1. SrPd2As2 (I4/mmm, No. 139): DFT (PBE) DOS within ~0.2 eV of E_F 0.406 states/eV per atom